DFT results

H interstitial near the o-HfO2(100)/a-SiO2 interface (site in a-SiO2 at 1.5 Å from interface no. 2, bound to 1 O in the +1 state and to 1 Hf plus 1 Si in the -1 state) was studied in DFT-r2SCAN (remark: one site in one model; one charge is only metastable; the H stays a proton, with its electrons on the stack's own atoms; the same calculation in HSE06 missed its lab check), where its ε(+1/0) − E_VBM (orthorhombic HfO2) equals 5.32 eV.